Simulation summary

With r²SCAN, we obtain for a (10-10) slab of AlGeO3 in P-31m, trigonal (t_film = 8.4 Å) an ionization potential of 6.9 eV.

With r2SCAN+rVV10, we obtain for a (1 0 0) slab of theta-aluminum(III) oxide (t_film = 22.9 Å) an ionization potential of 7.1 eV.

Calculations on a (0 0 1) slab of potassium astatide in Fm-3m, cubic (t_film = 14.4 Å) with GGA-PBEsol yield an ionization potential of 5.5 eV.

With GGA-PBEsol, we obtain for the (110) surface of Lu2Ge2O7 in C2/m (16.1 Å film) an ionization potential of 6.8 eV.

With HSE, we obtain for Sn substituting for Ti in a sheet of HfZrTi2S8 (1 in 6) an ionization potential of 6.8 eV.

With GGA-PBEsol, we obtain for a (0 1 0) slab of GaAlTe3 in Cc, monoclinic (t_film = 12.6 Å) an ionization potential of 5.0 eV.

With rVV10, we obtain for a 2D sheet of Re2STe3 in P-1, triclinic (layer number N = 1) an ionization potential of 4.9 eV.

Calculations on a (1 0 0) slab of Cd2SnGeAs4 in I-42m, tetragonal (t_film = 8.8 Å) with r2SCAN+D3(BJ)-ATM yield an ionization potential of 5.0 eV.